With PET-OMAD-S (machine-learned potential), we obtain for Nb3Rh (Pm-3n) (-1.6% biaxial strain in the (001) plane) an energy relative to the unstrained structure of 9.742 meV per atom and a mean biaxial stress (tension positive) of -6.038 GPa.

Calculations on Pb8SeTe7 (C2/m) (+1.6% uniaxial strain along [010], other dimensions held) with GFN1-xTB (tight binding) yield an energy relative to the unstrained structure of 3.884 meV per atom and a longitudinal stress in uniaxial tension (+) or compression (−) of 2.574 GPa.

Calculations on V₃CrO₈ (Cmmm) (biaxially strained by +1.5% in the (001) plane, cell otherwise fixed) with revPBE (remark: doubtful: it includes the strain energy of another functional's geometry) yield an energy relative to the unstrained structure of -13.39 meV per atom.

With DFT (LDA), we obtain for In₂GaAsSb₂ (Pmn2₁) (+2.4% [100] uniaxial strain) an energy relative to the unstrained structure of 3.687 meV per atom and a longitudinal stress in uniaxial tension (+) or compression (−) of 1.521 GPa.

Calculations on InGaPAs (R3m) (ε_biax = +0.75% in the (0001) plane) with MACE-MPA-0 (machine-learned potential) yield an energy relative to the unstrained structure of 1.190 meV per atom and a mean biaxial stress (tension positive) of 0.992 GPa.

Calculations on SrAgAs (P63/mmc) (-2.4% uniaxial strain along [1-100]) with MACE-MPA-0 (machine-learned potential) yield an energy relative to the unstrained structure of 4.457 meV per atom and a longitudinal stress in uniaxial tension (+) or compression (−) of -2.353 GPa.

With PET-MAD-S 1.6 (machine-learned potential), we obtain for wurtzite ZnSe (biaxially strained by +2% in the (0001) plane, cell otherwise fixed) an energy relative to the unstrained structure of 7.827 meV per atom and a mean biaxial stress (tension positive) of 2.642 GPa.

Calculations on TiCrN2 (P-3m1) (-1% biaxial strain in the (0001) plane) with PET-OMat-S (machine-learned potential) yield an energy relative to the unstrained structure of 2.455 meV per atom and a mean biaxial stress (tension positive) of -4.310 GPa.